Calculated properties

C4H6CuO5 [Pmn2_1] was studied in r2SCAN+rVV10, where its M_tot (monolayer) equals 1 μB per formula unit, its layer thickness z_max − z_min from atomic coordinates equals 8.00 Å, its interlayer spacing in the crystal equals 6.03 Å and its d_min (interlayer, atom to atom) equals 2.37 Å.
Cr2IrTe6 [C2/m] was studied in r2SCAN+rVV10, where its M_tot (monolayer) equals 5.12 μB per formula unit, its layer thickness z_max − z_min from atomic coordinates equals 3.36 Å, its interlayer spacing in the crystal equals 5.86 Å and its d_min (interlayer, atom to atom) equals 3.60 Å.